Calculated properties

Compound	Case	Functional	Remark	Result
bare TiN(100) surface	reaction [C2F3O2]* + Mo(CO)6 → [C2F3O2]Mo(CO)5* + CO at a full inhibitor layer of CF3COOH (bound by CF3COOH → C2O2F3* + ½ H2; 5.6 per nm²), less one molecule per cell,, supercell area 1.78 nm², p_gas = 10 Pa	transition-state theory on optB88-vdW//r²SCAN+rVV10	not checked against measurements; from a constrained structure, not a true saddle; with estimated vibrations	log10 of the rate constant from the adsorbed state in s⁻¹ at 250 °C -37.5
bare Cu(111) slab	reaction C4H7O2* + H2O → nPrCOOH + OH* at a full inhibitor layer of butanoic acid (bound by nPrCOOH → C4H7O2* + ½ H2; 6.1 per nm²), simulation cell cross-section 1.48 nm²	RPBE//r²SCAN+rVV10	r2SCAN+rVV10 missed its lab check on layers' densities and losses; a higher saddle may lie on the way; a lower path may exist; includes a rearrangement of the surface	reaction barrier from the adsorbed state 0.71 eV